Computed values

Calculations on Sb on the Cu site (site 1 of 2) in Cu₃SrO₄ [Cmmm, no. 65] (1 out of 12) with SevenNet-l3i5 (machine-learned potential) yield a substitution energy of -0.71 eV.

With r2SCAN meta-GGA, we obtain for a (101̄0)-oriented Rh₂La surface [P6₃/mmc, no. 194] (film 9.3 angstroms in thickness) a surface energy of 1.46 J/m².

Calculations on a (100)-oriented zirconium disulfide surface [P2₁/m, no. 11] (film 9.6 angstroms in thickness) with HISS (remark: doubtful: it includes the strain energy of another functional's geometry) yield a surface energy of 0.22 J/m².

With DFT (PBEsol), we obtain for Au on the Mg site in ordered Mg₀.₄Cd₀.₆S₀.₂Te₀.₈ [Cm, no. 8] (1 out of 6) a substitution energy of 2.63 eV.